Simulation summary

Experimentally, MnSiO3 (P-1) has a density of 3.7 g/cm³ (rhodonite, single crystal, natural gem crystal). rhodonite (MnSiO3) [P-1] was studied in r2SCAN+U, where its D_calc equals 3.74 g/cm³ and its E_compound − E_competing phases equals -4 meV per atom.
Within r2SCAN, the (10-1) face of InV2O6 [C2/m, No. 12] is found to have an energy of adsorption Ead of H bound to an anion of -0.69 eV.
Within r2SCAN (on a learned potential's structures, which DFT didn't relax again where its forces were small, with any size correction from that potential's own relaxations), Y3InN [Pm-3m] (ion: H, by: interstitial, directions: 1) is found to have an interstitial H migration barrier along the lowest-energy path of 0.52 eV.
LaB2O4F [Pbca, No. 61] was studied in r2SCAN, where its formation energy per atom equals -3.22 eV per atom.
Within r2SCAN, the neutral In vacancy (VIn) in InSe (indium monoselenide) [I4/mmm, No. 139] (In-rich) is found to have a formation enthalpy of 1.98 eV.
GdWO4Cl [C2/m] was studied in r2SCAN, where its bulk modulus K equals 74 GPa.
Y4TeS2 [Cmcm, No. 63] was studied in r2SCAN+rVV10, where its elastic shear modulus equals 22 GPa and its E equals 61 GPa.
The (311) surface of NiSi2 [Fm-3m] (no spin) was studied in r2SCAN, where its E_surf equals 1.39 J/m2.
Within HSEsol, K16Bi7InCl40 [Cm, No. 8] is found to have a computed SOC-corrected band gap of 3.61 eV, a D_calc of 3.50 g/cm³ and an E_compound − E_competing phases of 7 meV per atom.
Within r2SCAN+rVV10, VZn6 [Fm-3m, No. 225] is found to have a bulk modulus K of 95 GPa.
Within r2SCAN, CaCu2In [P63/mmc] is found to have an elastic shear modulus of 26 GPa and an E of 67 GPa.
Within r2SCAN, Sc6S5 [R-3m, No. 166] is found to have an area-averaged γ of the equilibrium crystal shape (ECS) of 1.00 J/m2, a fraction of the Wulff shape covered by the predominant {hkl} family of 43 %, a flatness of the crystal's equilibrium form of 1, an elongation of the Wulff polyhedron of 1.33, a sphericity of the equilibrium crystal shape of 0.93 and a formation energy of a 5 nm nanoparticle of -1.714 eV per atom.